Within r²SCAN with HSE06 band edges, the point defect Ag_Bi in rhombohedral AgBiSe2 (space group R-3m) (at the defect's most favorable μ limit) (remark: further charges may be stable) is found to have a formation energy at the VBM for charge state 0 of 0.94 eV, a formation energy at the VBM for charge state -1 of 0.94 eV and a formation energy at the VBM for charge state -2 of 0.95 eV.